Crystal & Symmetry & Case & Method & Remark & Result \\
\hline
InOsO4 & P21212, No. 18 & - & r2SCAN meta-GGA & - & V/N 12 Å³ per atom \\
TiVCl4 & P2/c, No. 13 & - & r2SCAN+rVV10 & - & formation energy from the elements -1.8 eV atom⁻¹ \\
TiCo7 & Fm-3m, No. 225 & - & r2SCAN meta-GGA & - & modulus of elasticity in shear 101 GPa; Young's modulus (Y) 257 GPa \\
LiMnSBr & Pmn21, No. 31 & - & r2SCAN+U+rVV10 & - & V/N 23 Å³ per atom \\
MnN2 & Fd-3m, No. 227 & - & r2SCAN meta-GGA & - & mass density 2.36 g/cm^3; crystal binding energy relative to isolated atoms 3.85 eV atom⁻¹; DOS at EF 0.407 per eV per atom \\
KSb & P21/c, No. 14 & (001) slab & r2SCAN+rVV10 & - & specific surface energy 0.3 J m⁻² \\
Sc2B & P-3m1, No. 164 & - & r2SCAN meta-GGA & the magnetic order is undecided & net magnetic moment μ 0.2 μ_B/atom \\
Fe2TcO5 & C2/c, No. 15 & - & r2SCAN+U & - & maximum on-site magnetic moment 3.86 Bohr magnetons; magnetisation μ0M 0.00 T; energy of the lowest non-ferromagnetic order relative to the ferromagnetic state -254 meV per magnetic atom \\
KFe(HAsO4)(H2AsO4)2·H2O & Pc & - & r2SCAN+U+rVV10 & - & formation energy from the elements -1.4 eV atom⁻¹ \\
Li7Nb2O9 & P-1, No. 2 & - & r2SCAN meta-GGA & the magnetic order is undecided & net magnetic moment μ 0.1 μ_B/atom \\
YTa3N6 & P21/m & - & r2SCAN meta-GGA & - & mass density 10.75 g/cm^3; ΔE vs. competing phases 133 meV/atom; crystal binding energy relative to isolated atoms 6.98 eV atom⁻¹ \\
magnesium cyanamide (MgCN2) & I-42d, No. 122 & - & r2SCAN, of the electrons alone, at long wavelengths & - & refractive index (RI) 1.667; birefringence 0.325 \\